First-principles data

* α-cristobalite SiO2 cut along the (101) plane and hydroxylated to 4.9 Q³ Si–OH groups per nm², etch step (*O)3Si(SH) + HF(g) + H2O(g) → (*O)3SiF + H2O(g) + H2S(g) (HF replacing SH, with H2O as the proton's relay), 1.63 nm² supercell: RPBE//r2SCAN+rVV10 (remark: not checked against measurements) simultaneous adsorption energy of both reactant molecules (below zero when bound) -0.77 eV